Simulation summary

cubic YPtPdIn (F$\bar{4}$3m, No. 216) was studied in r2SCAN+SOC, where its ΔH$_f$ equals -0.9 eV/atom.
Within PBEsol, tetragonal Ni$_2$AuIn$_2$ (P4/mbm, No. 127) is found to have a ΔH$_f$ of -0.1 eV/atom.
Within PBEsol, monoclinic Hg$_2$Zn$_3$Se$_3$Te$_2$ (Cm, No. 8) is found to have a ΔH$_f$ of -0.4 eV/atom.
Within r2SCAN, triclinic YRu$_4$As$_{10}$P$_2$ (P1, No. 1) is found to have a ΔH$_f$ of -0.5 eV/atom.
Within mBEEF, orthorhombic HfNb$_5$Pd$_4$Al$_6$ (Amm2, No. 38) (remark: doubtful: it includes the strain energy of another functional's geometry) is found to have a ΔH$_f$ of -0.4 eV/atom.
orthorhombic Nb$_3$W$_{13}$ (Amm2, No. 38) was studied in MACE-MPA-0 (machine-learned potential), where its ΔH$_f$ equals 0.0 eV/atom.
Within PET-OMat-S (machine-learned potential), monoclinic MgCd$_2$Se$_3$ (Cc, No. 9) is found to have a ΔH$_f$ of -0.8 eV/atom.
monoclinic Cr$_5$Mn (C2/m, No. 12) was studied in PBEsol, where its ΔH$_f$ equals 0.0 eV/atom.
Within PBEsol, tetragonal BeZn$_4$S$_5$ (I$\bar{4}$m2, No. 119) is found to have a ΔH$_f$ of -0.9 eV/atom.
Within r2SCAN+rVV10+SOC, rhombohedral BaRh$_2$Sb (R$\bar{3}$m, No. 166) is found to have a ΔH$_f$ of -0.6 eV/atom.
Ir2MnTe6 (C2/m) was studied in PBEsol, where its ΔH$_f$ equals -0.2 eV/atom.
Within AM05, tetragonal Ti$_2$WGa$_2$ (P4/mbm, No. 127) (remark: doubtful: it includes the strain energy of another functional's geometry) is found to have a ΔH$_f$ of -0.3 eV/atom.
Within LDA, monoclinic Sn$_4$Zn$_4$Te$_7$Se (Cm, No. 8) (remark: doubtful: it includes the strain energy of another functional's geometry) is found to have a ΔH$_f$ of -0.2 eV/atom.
trigonal Ga$_4$B$_2$As$_3$Sb$_3$ (P3m1, No. 156) was studied in MACE-MPA-0 (machine-learned potential), where its ΔH$_f$ equals 0.1 eV/atom.
tetragonal YScIn$_2$N$_4$ (I$\bar{4}$m2, No. 119) was studied in r2SCAN, where its ΔH$_f$ equals -1.0 eV/atom.
Within PET-MAD-S 1.6 (machine-learned potential), tetragonal In$_3$Al$_2$AsSb$_4$ (I$\bar{4}$m2, No. 119) is found to have a ΔH$_f$ of -0.3 eV/atom.
monoclinic Cu2CdGeSSe3 (Cm) was studied in HSE06, where its ΔH$_f$ equals -0.5 eV/atom.
monoclinic Zr$_3$O$_2$Se$_3$Te (Cm, No. 8) was studied in HSE06+D3(BJ) (remark: doubtful: it includes the strain energy of another functional's geometry), where its ΔH$_f$ equals -2.0 eV/atom.
monoclinic MoCrAs$_2$P$_2$ (Cm, No. 8) was studied in PBEsol, where its ΔH$_f$ equals -0.4 eV/atom.
monoclinic WMo$_3$Se$_4$Te$_4$ (Cm, No. 8) was studied in r2SCAN+D3(BJ), where its ΔH$_f$ equals -0.5 eV/atom.
Within MACE-MPA-0 (machine-learned potential), orthorhombic Co$_2$Pt$_2$Cu$_5$ (Imm2, No. 44) is found to have a ΔH$_f$ of 0.0 eV/atom.
Within PBEsol, tetragonal Y$_5$PdTe$_4$ (I4/m, No. 87) is found to have a ΔH$_f$ of -1.3 eV/atom.
Within rVV10, a sheet of trigonal InGaSTe (P$\bar{3}$m1, No. 164) (1L nanosheet) is found to have a ΔH$_f$ of -0.3 eV/atom.
tetragonal HfGeO$_4$ (hafnium germanate) (I4$_1$/amd, No. 141) was studied in HSE06, where its ΔH$_f$ equals -2.8 eV/atom.